First-principles data

At the GFN1-xTB (tight binding) level, AlB3N4 (space group No. 25) (at p = 1.5 GPa) (remark: doubtful: it relaxed to a cell whose proportions differ from the given one's by over 8%) shows a lowest optical phonon at the zone centre (negative if imaginary) of -325.4 cm⁻¹.

At the DFT-PBEsol level, BaMg2P2 (space group No. 164) ((0001) in-plane biaxial strain of +2.25%, no out-of-plane cell relaxation) (remark: without LO-TO splitting) shows a top optical phonon of 297 cm⁻¹.

At the PBE+D3(BJ) level, InSbSTe2 (space group No. 160) (remark: doubtful) shows a mean electronic relative permittivity of 27.01 and a long-wavelength refractive index (mean over directions) of 5.197.

According to DFT-PBE, LaCeBr6 (space group No. 174) (uniaxial strain ε = +3% along [0001]) has a largest spin moment on one atom of 0.991 μB and a uniaxial stress, positive in tension of 0.647 GPa.